Calculated properties

At the r²SCAN level, CuAg₅(100) [P4/mmm] (terminated by a half layer of CuAg₂ over 3 Ag) shows a work function φ of 4.2 eV.